{"formula": "Fm-3m ErSb(100) on F-43m NdPdBi(100)", "xc": "r2SCAN+rVV10", "remark": "this method failed a lab check: work of separation", "work of separation [J/m2]": 1.29}
{"formula": "tetragonal Ir3Si (110)/L10 MnPt (110) junction", "xc": "r2SCAN+rVV10", "work of separation [J/m2]": 5.21, "minimum distance across the interface d_min [Å]": 2.54, "contact potential difference V_CPD [eV]": 0.76}
{"formula": "monoclinic NbSb2 (20-1)/trigonal Ti2O (01-11) junction", "xc": "r2SCAN+rVV10", "work of separation [J/m2]": 2.28, "minimum distance across the interface d_min [Å]": 2.71, "contact potential difference V_CPD [eV]": 1.22}
{"formula": "P63/mmc Cd(0001) on P63/mcm Hf5Al3N(0001)", "xc": "r2SCAN+rVV10", "work of separation [J/m2]": 2.43, "minimum distance across the interface d_min [Å]": 2.57, "contact potential difference V_CPD [eV]": 0.80}
{"formula": "α-Pa (110)/hexagonal LiO (0001) junction", "xc": "r2SCAN+rVV10", "remark": "this method failed a lab check: work of separation", "work of separation [J/m2]": 13.61}
{"formula": "W(110) on C-ended Ti3AlC(001) (antiperovskite structure)", "xc": "r2SCAN+rVV10", "work of separation [J/m2]": 4.77, "work of adhesion (capped at twice the metal surface energy) [J/m2]": 4.77, "contact angle [degrees]": 77, "interfacial distance [Å]": 1.63}
{"formula": "film of NiAl (110) on 4H-type SiC (11−20)", "xc": "r2SCAN+rVV10", "remark": "this method failed its lab check", "work of separation [J/m2]": 2.41, "work of adhesion (capped at twice the metal surface energy) [J/m2]": 2.41, "contact angle [degrees]": 78}
{"formula": "trigonal SrZn2As2 (0001)/monoclinic PrCuS2 (001) junction", "xc": "r2SCAN+rVV10", "work of separation [J/m2]": 0.58, "minimum distance across the interface d_min [Å]": 2.28, "potential step due to the interface dipole [eV]": -0.18}
{"formula": "fluorite-type NiSi2 (111)/NaTl-type LiGa (111) junction", "xc": "r2SCAN+rVV10", "work of separation [J/m2]": 1.44, "minimum distance across the interface d_min [Å]": 2.50, "contact potential difference V_CPD [eV]": 1.43}
{"formula": "Pbcn Mo2C(010) on P6222 NbGe2(10-10)", "xc": "r2SCAN+rVV10", "work of separation [J/m2]": 3.97, "minimum distance across the interface d_min [Å]": 2.02, "contact potential difference V_CPD [eV]": 0.65}
{"formula": "cubic ScAl3 (100)/monoclinic Al2O3 (100) junction", "xc": "r2SCAN+rVV10", "remark": "this method failed a lab check: work of separation", "work of separation [J/m2]": 0.76}
{"formula": "Zn(0001) on N-ended MoN(11−20) (δ-MoN structure)", "xc": "r2SCAN+rVV10", "work of separation [J/m2]": 0.74, "work of adhesion (capped at twice the metal surface energy) [J/m2]": 0.74, "contact angle [degrees]": 73, "interfacial distance [Å]": 2.02}